- face-centered cubic gold, dilute Ca impurity: r²SCAN (remark: it replaces Au) solution energy relative to the elemental solute -2.09 eV, E_sol at the solubility limit 0.63 eV, solute relaxation volume 6.9 Å³ per solute atom, strongest solute–vacancy binding energy among neighboring sites 0.09 eV
- L10 NiCu, dilute Sn impurity: r²SCAN (remark: it replaces Cu; with a chemical potential of 0.0 eV for the replaced atom) solution energy relative to the elemental solute -0.42 eV
- Ni₂Si (dinickel silicide) (No. 62), dilute Au impurity: r²SCAN (remark: it replaces Si; with a chemical potential of -1.27 eV for the replaced atom) solution energy relative to the elemental solute 1.05 eV
- NiPtSi₂ (No. 11), dilute P impurity: r²SCAN (remark: it replaces Si; with a chemical potential of -0.37 eV for the replaced atom) solution energy relative to the elemental solute 0.09 eV
- Y₅Si₄ (No. 62), dilute Au impurity: r²SCAN (remark: it replaces Si; with a chemical potential of -1.37 eV for the replaced atom) solution energy relative to the elemental solute -1.40 eV
- Hf₅Ge₃ (No. 193), dilute Ga impurity: r²SCAN (remark: it replaces Ge; with a chemical potential of -1.13 eV for the replaced atom) solution energy relative to the elemental solute -0.69 eV
- inverse perovskite Ti₃InN, dilute Zr impurity: r²SCAN (remark: it replaces Ti; with a chemical potential of -0.16 eV for the replaced atom) solution energy relative to the elemental solute -0.06 eV
- YPd₅Al₂ (No. 139), dilute Nb impurity: r²SCAN (remark: it replaces Y; with a chemical potential of -2.23 eV for the replaced atom) solution energy relative to the elemental solute 0.07 eV
- A15 wolfram, dilute Rh impurity: r²SCAN (remark: it replaces W) solution energy relative to the elemental solute 0.00 eV, solute relaxation volume -3.0 Å³ per solute atom, strongest solute–vacancy binding energy among neighboring sites 0.34 eV
- SrPdSn3 (I4mm), dilute Si solute: r²SCAN (remark: it replaces Sn; with a chemical potential of -0.09 eV for the replaced atom) solution energy relative to the elemental solute 0.21 eV
- TiW₇ (No. 229), dilute Hf impurity: r²SCAN (remark: it replaces Ti; with a chemical potential of -0.34 eV for the replaced atom) solution energy relative to the elemental solute 0.29 eV
- rutile iridium(IV) oxide, dilute P impurity: r²SCAN (remark: it replaces Ir; with a chemical potential of -0.65 eV for the replaced atom) solution energy relative to the elemental solute -2.39 eV
- HgTe (mercury(II) telluride) (No. 216), dilute Cu impurity: r2SCAN+rVV10 (remark: it replaces Hg; with a chemical potential of -0.32 eV for the replaced atom) solution energy relative to the elemental solute 0.06 eV
- Nb2B3 (Cmcm), dilute O solute on B's site: r²SCAN (remark: with a chemical potential of -0.56 eV for the replaced atom) solution energy relative to the elemental solute -1.14 eV
- MoP (molybdenum monophosphide) (No. 187), dilute Ru impurity: r²SCAN (remark: it replaces Mo; with a chemical potential of -1.16 eV for the replaced atom) solution energy relative to the elemental solute -0.33 eV
- eta-Ti₃Cu₃O, dilute In impurity: r²SCAN (remark: it replaces Cu; with a chemical potential of -0.02 eV for the replaced atom) solution energy relative to the elemental solute 0.04 eV
- Mo₂C (molybdenum hemicarbide) (No. 162), dilute nitrogen replacing carbon: r²SCAN (remark: with a chemical potential of -0.34 eV for the replaced atom) solution energy relative to the elemental solute -1.02 eV
- CaPdIn (No. 62), dilute Al impurity: r²SCAN (remark: it replaces In; with a chemical potential of -0.78 eV for the replaced atom) solution energy relative to the elemental solute -0.69 eV
- Ti₂CN (No. 123), dilute Te impurity: r²SCAN (remark: it replaces N; with a chemical potential of -2.87 eV for the replaced atom) solution energy relative to the elemental solute 6.21 eV
- body-centered cubic elemental tantalum, dilute Cu impurity: r²SCAN (remark: it replaces Ta) solution energy relative to the elemental solute 0.74 eV, E_sol at the solubility limit 0.74 eV, solute relaxation volume -5.7 Å³ per solute atom, strongest solute–vacancy binding energy among neighboring sites 0.50 eV
- Cu2HgSnS4 (I-42m), dilute Pd solute: r²SCAN (remark: it replaces Hg; with a chemical potential of 0.0 eV for the replaced atom) solution energy relative to the elemental solute 0.56 eV
- Sc₃Mg₂In (No. 164), dilute Si impurity: r²SCAN (remark: it replaces Mg; with a chemical potential of -0.01 eV for the replaced atom) solution energy relative to the elemental solute -1.26 eV
- V₂B₃ (No. 63), dilute Ir impurity: r²SCAN (remark: it replaces V; with a chemical potential of -1.53 eV for the replaced atom) solution energy relative to the elemental solute 0.46 eV
- delta-vanadium(III) nitride, dilute In impurity: r²SCAN (remark: it replaces V; with a chemical potential of -1.42 eV for the replaced atom) solution energy relative to the elemental solute 3.11 eV
- gamma-pentaniobium trisilicide, dilute Rh impurity: r²SCAN (remark: it replaces Si; with a chemical potential of -1.37 eV for the replaced atom) solution energy relative to the elemental solute -0.22 eV
- LaNiSn (No. 62), dilute Ir impurity: r²SCAN (remark: it replaces Ni; with a chemical potential of -0.09 eV for the replaced atom) solution energy relative to the elemental solute -0.57 eV
- Ga2Ti7O6 (C2/m), dilute Cu solute: r²SCAN (remark: it replaces Ga; with a chemical potential of -0.45 eV for the replaced atom) solution energy relative to the elemental solute 0.46 eV
- Nb₅GaSn₂ (No. 140), dilute Ru impurity: r²SCAN (remark: it replaces Nb; with a chemical potential of -0.39 eV for the replaced atom) solution energy relative to the elemental solute 0.10 eV
- fct CoPt, dilute Ba impurity: r²SCAN (remark: it replaces Co; with a chemical potential of -0.1 eV for the replaced atom) solution energy relative to the elemental solute 2.98 eV
- Cu3Au-type Mn₃Ge, dilute Te impurity: r²SCAN (remark: it replaces Ge; with a chemical potential of -0.48 eV for the replaced atom) solution energy relative to the elemental solute 0.40 eV
- DyFeC2 (Amm2), dilute Sc solute: r²SCAN (remark: it replaces Dy; with a chemical potential of -1.29 eV for the replaced atom) solution energy relative to the elemental solute -0.79 eV
- C15 TiCo₂, dilute Sn impurity: r²SCAN (remark: it replaces Ti; with a chemical potential of -0.82 eV for the replaced atom) solution energy relative to the elemental solute -0.30 eV